r2SCAN+rVV10 run on EtSH adsorbed on hydroxylated monoclinic ZrO2(001), with 7.5 bridging OH per nm², coverage 0.93 per nm², intact finished: shortest interfacial S-Zr bond, adsorbate S to substrate Zr = 2.91 angstrom, shortest H···S hydrogen-bond distance (surface O-H donor) = 2.54 angstrom